Mo on C's site in 4H-SiC in P63mc (4H polytype, hexagonal (h) C site, neutral, Mo relaxed off the site, like an interstitial beside a vacancy, averaged over directions) was studied in PBEsol (partly with r²SCAN force constants) + T-matrix and Boltzmann transport (remark: the same calculation in r2SCAN missed its lab check; from a small supercell, whose images affect the defect strongly), where its κ$_{L}$ at room temperature with 1 × 10¹⁷ defects/cm³ equals 421 W/(m·K), its k$_{L}$ (300 K, defect conc. 1e18 cm⁻³) equals 390 W/(m·K), its k$_{L}$ (300 K, defect conc. 1e19 cm⁻³) equals 275 W/(m·K) and its κ$_{latt}$(300 K) at a defect concentration of 1×10²⁰ cm⁻³ equals 128 W/(m·K).